| Compound | Space group | Method | Remark | Computed widest gap near the Fermi level [eV] | Computed gap between filled and empty levels [eV] |
|---|---|---|---|---|---|
| monoclinic ordered Sr<sub>0.5</sub>Ca<sub>0.5</sub>O<sub>2</sub> | No. 5 | HSE | doubtful: the cell isn't fully relaxed | 5.196 | 5.196 |